First-principles data

Q: What does r²SCAN+rVV10 give for Li$_{2}$InAlTe$_{4}$ (space group No. 82)?
A: The formation energy is -0.79 eV/atom.

Task: estimate the r²SCAN+U result for SrCdMnF6 (space group P42nm).
Answer: formation energy -3.17 eV/atom

Q: What does r²SCAN give for CsIn$_{3}$O$_{5}$ (space group No. 62)?
A: The formation energy is -1.80 eV/atom.

Q: What does r²SCAN give for Tl$_{2}$Zr(AsO$_{4}$)$_{2}$ (space group No. 147)?
A: The formation energy is -1.84 eV/atom.

Task: estimate the r²SCAN result for Hf3Zr2Ge3 (space group P63/mcm).
Answer: formation energy -0.78 eV/atom

Task: estimate the r²SCAN+U result for Fe$_{2}$As$_{2}$O$_{7}$·2H$_{2}$O (space group No. 14).
Answer: formation energy -1.38 eV/atom

Q: What does r²SCAN give for SrAu$_{9}$In$_{2}$ (space group No. 166)?
A: The formation energy is -0.27 eV/atom.

Task: estimate the r²SCAN+rVV10 result for C8H20I4N2O2Pb (space group C2/c).
Answer: formation energy -0.33 eV/atom